DFT results

r²SCAN predicts that CaPd6Bi2 in P-3m1 has a palladium 4d occupation number per atom of 9.4, an occupied Pd 4d band centre relative to E_F of -2.67 eV, a bismuth 6s occupation number per atom of 1.7, an occupied Bi 6s band centre relative to E_F of -11.51 eV, a bismuth 6p occupation number per atom of 3.4 and an occupied Bi 6p band centre relative to E_F of -3.81 eV. HSE predicts that PbAl3(BO3)4 in #155 has a size of the largest magnetic moment inside any lead atomic sphere of 0.19 μ_B. r²SCAN gives Sc12Co6Al in Im-3 a site-resolved magnetic moment (Sc) of -0.14 μ_B and a site-resolved magnetic moment (Co) of 0.83 μ_B. r²SCAN predicts that SrIrPtAl5 in #44 has a strontium 4d density of states at the Fermi energy per eV per strontium atom of 0.34, an iridium 5d density of states at the Fermi energy per eV per iridium atom of 0.45, a platinum 5d density of states at the Fermi energy per eV per platinum atom of 0.19 and an aluminum 3p density of states at the Fermi energy per eV per aluminum atom of 0.34. r²SCAN gives BaAl4Sb2O12 in #87 an antimony 5p occupation number per atom of 1.1, an occupied Sb 5p band center relative to the valence band maximum of -4.58 eV, an oxygen 2p occupation number per atom of 5.1 and an occupied O 2p band center relative to the valence band maximum of -2.49 eV. r²SCAN+rVV10 gives Ba2EuI6 in #189 a valence-band separation E_v1 − E_v2 within the VBM spin channel of 0.00 eV and a ΔE to VB top of opposite spin of 2.25 eV. r²SCAN+U predicts that HoYCr2O8 in #22 has a formation enthalpy of -2.81 eV atom⁻¹. r²SCAN predicts that Cu5As in #65 has a smallest copper–copper separation d_min of 2.51 Å and a shortest Cu–As bond length of 2.58 Å. r²SCAN predicts that Y2Pt6B in #166 has a real part of the relative permittivity at 633 nm of 11 and an imaginary part of the dielectric constant at a wavelength of 633 nm of 30. r²SCAN gives HfFeGe in #139 a bare plasma frequency ω_pl of 3.85 eV, a v_F,rms of 4.37 ×10⁵ m/s, an electrical resistivity times electron MFP of 15.5 ×10⁻¹⁶ Ω m², a smallest intraband plasma frequency of 3.76 eV, an ω_p,max of 4.03 eV and a resistivity–mean free path product along the best axis of 14.7 ×10⁻¹⁶ Ω m². r²SCAN+rVV10 gives InMoS2 in #194 an indium 5s density of states at the Fermi energy per eV per indium atom of 0.12, an indium 5p density of states at the Fermi energy per eV per indium atom of 0.49, a molybdenum 4d density of states at the Fermi energy per eV per molybdenum atom of 0.56 and a sulfur 3p density of states at the Fermi energy per eV per sulfur atom of 0.13. r²SCAN predicts that ZrAgAl in Cmcm has an elastic stiffness constant C11 of 149 GPa, an elastic stiffness constant C12 of 63.3 GPa, an elastic stiffness constant C13 of 95.0 GPa, an elastic stiffness constant C22 of 221 GPa, an elastic stiffness constant C23 of 74.0 GPa and an elastic stiffness constant C33 of 175 GPa. r²SCAN+rVV10 gives Ac2IrTe in #166 an Im ε_inter at ħω = 3 eV of 13 and an Im ε_inter at ħω = 5 eV of 7.5. r²SCAN gives Mg6AlBi in Amm2 an absolute value of the nuclear quadrupole coupling constant of bismuth of 185 MHz and a highest zero-field quadrupole resonance frequency of the Bi nuclei of 28.8 MHz. r²SCAN+rVV10 predicts that K2PdTeSe in #44 has a volume of 29.2 Å³ per atom. r²SCAN gives LiZrSe2 in #164 a real part of the relative permittivity at 633 nm of 7.3 and an imaginary part of the dielectric constant at a wavelength of 633 nm of 1.6.